Simulation summary

We ran rev-vdW-DF2 on the reaction Ru(dmbd)(CO)3* → Ru(CH3C(CH2)C(CH2)CH2)(CO)3* + H* on Al-terminated RuAl(100) precovered with 4.3 C2H5 per nm² (1.61 nm² cell, dmbd: 2,3-dimethylbutadiene) (remark: this method missed its lab check on clean surfaces' barriers; it binds differently on the clean surface) and found that its energy of the transition state less that on the clean surface, both relative to the gas is 1.76 eV.
We ran HSE06 on a substitutional chlorine impurity at the carbon site neighboring a substitutional magnesium impurity at the silicon site (Cl_{C}–Mg_{Si}) in 4H-SiC (P6_3mc, #186) (energetically preferred configuration in each charge state) (remark: its two charges lie on unlike sites or axes; not checked against measurements) and found that its transition level above valence band (+1/0) is 2.40 eV, its pressure coefficient of the transition level's height above the valence band (+1/0) is 9 meV/GPa and its pressure coefficient of the transition level's depth below the conduction band (+1/0) is -6 meV/GPa.